Simulation summary

Q: What does r2SCAN meta-GGA give for an In atom (bonded to 4 O and 1 H; to 5 O without the defect; 1.97 Å from the defect) at an O vacancy holding two H (charge +2; as one H on metal and a hydroxyl; the missing O was bonded to 2 In and 1 Zn; nearest metals In at 2.0 Å, In at 2.3 Å, Zn at 2.7 Å, Ga at 3.4 Å and Ga at 3.6 Å) in InGaZnO4 with an amorphous structure (remark: not checked against measurements; a learned potential made the glass; the structure isn't a minimum in HSE06; without the cell's charged background, about 0.2 eV higher per unit of positive charge; with the core hole its sign may differ)?
A: The initial-state In 1s binding-energy shift (relative to its element's mean in the defect-free film) is 0.29 eV and the initial-state In 1s binding-energy shift (relative to the same atom without the defect) is 0.53 eV.

Task: estimate the DD-PBE0 on HSE06 geometries result for a Cr-for-Ga substitution (Cr_Ga) in beta-gallium oxide (C2/m, No. 12) (charge +2, spin 1/2, on the Ga site with 4 O at a mean 1.84 Å, about Cs symmetry).
Answer: net spin on all the Cr atoms 1.00 electrons, net spin on all the Ga atoms 0.02 electrons and net spin on all the O atoms -0.03 electrons

Q: What does HSE06 on r²SCAN geometries give for a Zn atom (with a share of the trapped electrons; neighbours O at 1.98, 2.00 and 2.12 Å; nearest metal Zn at 2.74 Å; 4.29 Å from the defect) at interstitial H (charge -1; as a hydroxyl; nearest metals Zn at 2.4 Å, Zn at 2.4 Å, Zn at 2.5 Å, Ga at 2.8 Å and In at 3.0 Å) in amorphous In-Ga-Zn-O (In:Ga:Zn = 1:1:2) (remark: such values missed their lab check; a learned potential made the glass; it may ionize in a larger cell; metals trap two of the electrons, and in HSE06 such forms are almost never as stable as charge +1)?
A: The quadrupole coupling C_Q of ⁶⁷Zn is 12.4 MHz and the field-gradient asymmetry η is 0.59.

Task: estimate the PBE0-D3(BJ)//ωB97X-D3(BJ) result for the gas-phase dissociative ionization e⁻ + ZrCl2(OMe)2 → ZrCl(OMe)2 + Cl⁺ + 2 e⁻ (remark: not checked against measurements).
Answer: thermochemical threshold energy at 0 K 18.02 eV

Q: What does r²SCAN+rVV10 give for La_Al substitutional defect at the 180° DW on (10-10) in wz-AlN (the zigzag inversion boundary IDB*, charge 0, one defect per 93 Å² of wall, wall moving held flat) (remark: not checked against measurements)?
A: The barrier for the wall to step through the defect (easier direction) is 3.476 eV, the barrier for the wall to step through the defect (harder direction) is 3.521 eV, the highest overall climb for the wall to pass the defect (easier direction) is 3.613 eV, the highest overall climb for the wall to pass the defect (harder direction) is 3.666 eV and the barrier for the same area of wall without the defect is 3.109 eV.

Task: estimate the DFT (PBEsol) result for O atom adsorption on the (111) surface of rhodium (Fm-3m, No. 225) (unreconstructed, with the B step (close-packed, with a triangular microfacet), on the vicinal (332) surface with terraces 12.3 Å wide, one O per 8.0 Å of step, with O at the step, in an fcc hollow, bonded to 2 Rh of the step's edge and 1 Rh of the terrace) (remark: not checked against measurements).
Answer: energy relative to its best terrace site -0.18 eV

Task: estimate the r2SCAN meta-GGA result for a free-standing 1.12 nm thick (100) film of PtSi (Pnma) (16 atomic layers, both faces Si-terminated and cut 0.96 Å above the next Pt layer, 300 K, current along [001]) (remark: not checked against measurements).
Answer: ballistic conductance per width (Fermi level shifted by -0.2 eV) 3.88 G₀/nm, ballistic conductance per width (Fermi level shifted by -0.1 eV) 3.43 G₀/nm, ballistic conductance per width (Fermi level shifted by +0.1 eV) 4.27 G₀/nm and ballistic conductance per width (Fermi level shifted by +0.2 eV) 6.34 G₀/nm

Task: estimate the r2SCAN meta-GGA result for an O atom (bonded to 1 Ga and 3 Zn at 1.84 to 2.13 Å) in amorphous In-Ga-Zn oxide (In:Ga:Zn = 1:3:6) (defect-free, quenched sample 1) (remark: such values missed their lab check; a learned potential made the glass).
Answer: quadrupole coupling C_Q of ¹⁷O 2.66 MHz and field-gradient asymmetry η 0.53

Q: What does rev-vdW-DF2 give for H2 adsorbed on the Ir(111) surface precovered with 7.8 × 10^14 CH/cm² (1.03 nm² cell)?
A: The H-H bond length within the adsorbate is 0.76 Å.

Task: estimate the ωB97M-V//ωB97X-D3(BJ) result for gaseous NiCl2(SMe2) (name: dichloro(dimethyl sulfide)nickel) (remark: the singlet is spin-contaminated, so the true gap may differ much).
Answer: electronic energy of the singlet relative to the triplet 0.46 eV

Q: What does RPBE//rev-vdW-DF2 give for CoAl(110) slab with Al/Co termination and a C2H5 adsorbate layer (0.91 nm² cell) (remark: not checked against measurements)?
A: The mean formation energy per adsorbate (1.1 per nm², against CH4(g) and H2(g)) is 1.75 eV, the mean formation energy per adsorbate (2.2 per nm², against CH4(g) and H2(g)) is 1.76 eV, the mean formation energy per adsorbate (3.3 per nm², against CH4(g) and H2(g)) is 1.82 eV, the mean formation energy per adsorbate (4.4 per nm², against CH4(g) and H2(g)) is 1.84 eV, the mean formation energy per adsorbate (5.5 per nm², against CH4(g) and H2(g)) is 2.02 eV and the mean formation energy per adsorbate (6.6 per nm², against CH4(g) and H2(g)) is 2.19 eV.

Task: estimate the LAK on r²SCAN geometries result for an O vacancy (charge +1; the missing O was bonded to 1 In and 2 Ga; nearest metals In at 1.7 Å, Ga at 2.0 Å, Ga at 2.0 Å, Ga at 3.6 Å and Ga at 3.8 Å) in amorphous In-Ga-Zn-O (In:Ga:Zn = 1:2:1) (remark: not checked against measurements; a learned potential made the glass; this form is never the stable one in HSE06).
Answer: standard deviation of the whole ESR pattern from In, Ga and H hyperfine splittings 620.4 mT, standard deviation of the whole ESR pattern from In, Ga and H hyperfine splittings (without the nucleus that adds most) 7.6 mT and participation ratio of the spin (as a share of a cell of about 170 atoms) 0.028

Q: What does HSE06 hybrid DFT give for a Mo-for-Si substitution (Mo_Si) in 4H-silicon carbide (P63mc, No. 186) (in its lowest form at each charge) (remark: not checked against measurements)?
A: The relaxation volume (charge +2, Fermi level at the valence band top) is 5.0 Å³, the relaxation volume (charge +2, Fermi level at the conduction band bottom) is 5.7 Å³, the slope of the formation energy with tensile biaxial strain in the (001) plane (charge +2, Fermi level at the valence band top) is -214 meV/% and the slope of the formation energy with tensile strain under uniaxial stress along [100] (charge +2, Fermi level at the valence band top) is -85 meV/%.

Task: estimate the LAK + Boltzmann transport with a constant mean free path result for Ca6Cu2Sn7 (C2/m, No. 12) (r2SCAN structure, axes b < c < a) (remark: not checked against measurements).
Answer: transverse orbital magnetoresistance Δρ/ρ (averaged over three axes, with field times mean free path at 100 T nm) 3.4 %, transverse orbital magnetoresistance Δρ/ρ (averaged over three axes, with field times mean free path at 1000 T nm) 87 %, longitudinal orbital magnetoresistance Δρ/ρ (averaged over three axes, with field times mean free path at 100 T nm) 1.8 % and longitudinal orbital magnetoresistance Δρ/ρ (averaged over three axes, with field times mean free path at 1000 T nm) 24 %

Q: What does RPBE-D3//r²SCAN+rVV10 give for HCOOH adsorbed on silicon (100)-(2×1) with one NH2 and one H on every dimer, the NH2 groups lined up on the same side of the row (coverage 0.85 per nm², intact) (remark: not checked against measurements; at best metastable, as a reacted form is lower in r2SCAN+rVV10)?
A: The adsorption energy (negative if bound) is -0.60 eV.

Task: estimate the r2SCAN meta-GGA result for Re at the Σ5 (001) twist grain boundary in bcc Mo (one solute atom per 0.99 nm²) (remark: this method missed its lab check).
Answer: segregation energy from a substitutional site in bulk Mo (negative if bound) (most stable site) -0.41 eV

Task: estimate the RPBE result for Ti(0001)-supported Cu4 cluster (unreacted with the surface) (remark: the same calculation in r2SCAN+rVV10 missed its lab check; the slab's magnetism may be an artefact).
Answer: energy of the heaped or upright form less the flat-lying form 1.17 eV

Q: What does ωB97X-D3(BJ) give for the reactant complex of the gas-phase reaction MoCl5 + C6H5OH → Mo(OC6H5)Cl4 + HCl (doublet; second reactant: a molecular model of a phenolic hydroxyl; surface modeled: an oxidised carbon mask, or a resist)?
A: The Mo-Cl distance (bond that the reaction breaks) is 2.29 Å, the Mo-Cl Mayer bond order (bond that the reaction breaks) is 1.09, the H-O distance (bond that the reaction breaks) is 0.97 Å, the H-O Mayer bond order (bond that the reaction breaks) is 0.92, the Mo-O distance (bond that the reaction forms) is 2.37 Å and the Mo-O Mayer bond order (bond that the reaction forms) is 0.28.

Q: What does RPBE//rev-vdW-DF2 give for RuH2(PF3)3 adsorbed on the Ru(0001) surface precovered with 5.7 × 10^14 CO/cm² (1.59 nm² cell) (remark: the same calculation in rev-vdW-DF2 missed its lab check on clean surfaces)?
A: The formation energy (against Ru(s), HF(g), PH3(g) and H2(g)) is -4.29 eV.

Task: estimate the RPBE//r²SCAN+rVV10 result for the reaction O-H* + O-Sn(NMe2)3* → (O)2Sn(NMe2)2* + HNMe2 (later ligand exchange; following O-H* + Sn(NMe2)4 → O-Sn(NMe2)3* + HNMe2; the grafted Sn is bonded to one O and one OH of the surface) on hydroxylated rutile SnO2(110), with 4.7 terminal OH and 4.7 bridging OH per nm² (1.29 nm² cell) (remark: not checked against measurements; other bonds change too; sensitive to the slab's thickness).
Answer: reaction energy (to the separated products) -0.37 eV, reaction energy (to the adsorbed products, before desorption) -0.24 eV and desorption energy of the gaseous product -0.13 eV

Task: estimate the r²SCAN+rVV10 result for atomic O adsorbed on diamond(111), with one H on each top C atom (coverage 1.14 per nm²) (remark: the gap nearly closes, so it's sensitive to the cell and method; at best metastable, as a reacted form is lower in r2SCAN+rVV10).
Answer: shortest nonbonded distance from adsorbate O to surface H 2.06 Å

Task: estimate the ωB97M-V//ωB97X-D3(BJ) result for the product complex of the gas-phase ligand exchange Pt(acac)2 + Zn(C2H5)2 → Pt(C2H5)(acac) + Zn(C2H5)(acac) (singlet; acac: acetylacetonate) (remark: not checked against measurements).
Answer: enthalpy at 298 K relative to the separated reactants -124.8 kJ/mol

Task: estimate the r²SCAN+rVV10 result for the band of the antisymmetric C-H stretch of CH3 bonded to Si (the lower in wavenumber of 2 such; 2 modes per cell) at the reacting site after the step SiMe3(NMe2) → SiMe3* + NMe2* on bare AlN(10-10) (0.9 nm² cell) (remark: not checked against measurements; the product may have lower forms).
Answer: infrared intensity (per cell, field normal to the surface) 2.6 km/mol

Task: estimate the r²SCAN+rVV10 result for the reaction SiH2Cl2(g) → SiHCl2* + H* (dissociative adsorption) at two bonded surface atoms (bare Ge and bare Ge) on otherwise H-covered Ge(110) (1.36 nm² cell).
Answer: zero-point correction to the activation barrier (from the adsorbed state) -0.04 eV, zero-point correction to the transition-state energy (relative to the separated reactants) -0.04 eV, zero-point correction to the adsorption energy before reaction 0.00 eV and zero-point correction to the reaction energy (from the separated reactants to the product) 0.02 eV

Task: estimate the PBE0-D3(BJ) result for the gas-phase reaction Ti(tBu)Cl3 → TiCl3 + tBu.
Answer: bond dissociation enthalpy at 298 K 179.3 kJ/mol and reaction entropy at 298 K and 1 bar 191 J/(mol K)

Q: What does optB88-vdW//r²SCAN+rVV10 give for the reaction N-H* + MoO2(acac)2 → N-MoO(OH)(acac)2* (MoO2(acac)2 = bis(acetylacetonato)dioxomolybdenum) on NH2/NH-terminated amorphous Si3N4 (4.3 NH2/nm², 4.3 NH/nm²) (2.33 nm² cell) (remark: not checked against measurements; its edge-sharing tetrahedra may be unusually reactive; one patch of a glass that a learned potential made; the slab has a lower form)?
A: The reaction energy (from the separated reactants to the adsorbed products, with the surface annealed) is -0.85 eV.

Task: estimate the HSE06 hybrid DFT result for vanadium (V, which isn't a vacancy) on Si's site in α-quartz SiO2 (P3221) (charge 0, spin 1/2, about C2 symmetry, nucleus: Si with 4 O at 1.61 to 1.62 Å, 3.14 Å from the atom with the most spin, mean of 2 alike) (remark: the isotropic part lacks core polarization).
Answer: isotropic ²⁹Si hyperfine coupling a -14.4 MHz and axial ²⁹Si hyperfine coupling b (A∥ = a + 2b) -1.30 MHz

Task: estimate the r²SCAN+rVV10 result for non-polar orthorhombic (Pbcn) HfO2 with Si on 6.25% of the cation sites (clamped to the polar phase's (001) plane at -3% biaxial strain, in its own lowest orientation, one quasi-random Hf30Si2O64 cell).
Answer: volume per cation site 35.00 Å³ and mean in-plane stress (positive if tensile) -2.3 GPa

Q: What does r²SCAN on r²SCAN+rVV10 geometries give for an F atom (bonded to Al of the surface; one of 2 alike) of reacted ClF3 (split into Cl (on Al and Ru), F (on Al and Ru) and 2 × F (on Al)) on clean RuAl(110) (coverage 1.00 per nm²) (remark: other products may be lower)?
A: The Bader charge of F (ground state) is -0.83 e, the Bader charge of F (with the core hole, counting its charge) is -0.10 e, the adsorbate's gain of Bader electrons with the core hole (which overstates the charge transfer) is 0.31 and the range of the initial-state F 1s shifts over the like atoms (highest less lowest) is 0.08 eV.

Task: estimate the ωB97M-V//ωB97X-D3(BJ) result for the electron-induced loss of a singly charged chlorine cation from gas-phase ReO3Cl leaving neutral ReO3 and 2 free electrons (remark: not checked against measurements).
Answer: thermochemical threshold energy at 0 K 17.07 eV

Task: estimate the r²SCAN-D4/SMD//B3LYP-D4 result for the aqueous cleavage of the Si-O bond of Si(C3H7)(OH)2-OSiH3 (a cluster model of a low-k film or a silane's monolayer) by water (3 further explicit waters, in pure water, associative path) (remark: this method missed its lab check).
Answer: Gibbs energy of the reactant complex relative to the separated reactants (25 °C) 8.7 kJ/mol, Gibbs energy of the intermediate relative to the separated reactants (adduct, 25 °C) 95.4 kJ/mol, Gibbs energy of the second transition state relative to the separated reactants (Si-O breaks and 2 H transfers, 25 °C) 99.8 kJ/mol and Gibbs energy of the product complex relative to the separated reactants (25 °C) 19.4 kJ/mol

Q: What does r²SCAN-D4//ωB97X-D3(BJ) give for an intermediate complex in the gas-phase insertion reaction of AlH(CH3)2 with SiCl2 forming Al(SiHCl2)(CH3)2 (singlet, with both the old and the new bonds, off the path) (remark: not checked against measurements)?
A: The enthalpy at 298 K relative to the separated reactants is -137.7 kJ/mol.